{"formula": "rock-salt germanium telluride", "xc": "r2SCAN+rVV10", "density [g/cm³]": 6.33, "cohesive energy [eV/atom]": 3.30, "observed": "density = 6.19 g/cm³ (β, cubic); GeTe (R3m): cohesive energy = 589 kJ/mol (heats of formation)"}